Simulation summary

With r²SCAN+U+rVV10, we obtain for monoclinic CrBrCl (Cm, #8) a net spin moment of 0.0 μ_B/atom.

With DFT-r2SCAN, we obtain for NiCrN2 (I-42d) a net spin moment of 0.0 μ_B/atom.

Calculations on cubic cobalt manganese selenide Co2MnSe4 (Fd-3m, #227) with DFT-r2SCAN yield a net spin moment of 0.0 μ_B/atom.

Calculations on hexagonal intermetallic Ti6RuBi2 (P-62m, #189) with DFT-r2SCAN yield a net spin moment of 0.0 μ_B/atom.

With r²SCAN+rVV10, we obtain for monoclinic lithium silver iridium fluoride LiAg2IrF8 (P2/m, #10) a net spin moment of 0.0 μ_B/atom.

With DFT-r2SCAN, we obtain for monoclinic intermetallic Ti4Rh2In5 (P2/m, #10) a net spin moment of 0.0 μ_B/atom.

With DFT-r2SCAN, we obtain for monoclinic intermetallic Hf2Ti3Ni2 (C2/m, #12) a net spin moment of 0.0 μ_B/atom.

With DFT-r2SCAN, we obtain for rhombohedral iron iridium silicide Fe3IrSi4 (R3, #146) a net spin moment of 0.0 μ_B/atom.

With DFT-r2SCAN, we obtain for monoclinic gallium niobium oxide Ga4NbO8 (C2/m, #12) a net spin moment of 0.0 μ_B/atom.

Calculations on cubic barium gadolinium iron oxide Ba2GdFeO6 (Fm-3m, #225) with r²SCAN+U yield a net spin moment of 0.0 μ_B/atom.

With DFT-r2SCAN, we obtain for orthorhombic intermetallic MnNi4Pt (Cmmm, #65) a net spin moment of 1.2 μ_B/atom.

Calculations on triclinic TlCrH2Cl8 (P-1, #2) with r²SCAN+U+rVV10 yield a net spin moment of 0.0 μ_B/atom.

With DFT-r2SCAN, we obtain for monoclinic Y2PdGeSi (C2/m, #12) a net spin moment of 0.1 μ_B/atom.

Calculations on La5NiSn2 (Pbam) with DFT-r2SCAN yield a net spin moment of 0.0 μ_B/atom.

Calculations on Ba3PaF10 (Cmcm) with DFT-r2SCAN yield a net spin moment of 0.1 μ_B/atom.

With r²SCAN+rVV10, we obtain for rhombohedral rubidium cerium uranium telluride Rb4Ce3UTe8 (R-3m, #166) a net spin moment of 0.4 μ_B/atom.